| Crystal | Case | Theory | Remark | NQCC C_Q for ¹⁷O [MHz] |
|---|---|---|---|---|
| amorphous phase of InGaZnO4 (270 K/ps quench) | O atom (bonded to 1 In and 2 Ga at 1.83 to 2.18 Å), defect-free, quenched sample 4 | HSE06 on r2SCAN geometries | such values missed their lab check; a learned potential made the glass | 4.92 |